Computed values

crystal; symmetry; theory; magnetic moment per atom [Bohr magnetons per atom]
La6BiS4; Cmcm, orthorhombic; r2SCAN+rVV10; 0.00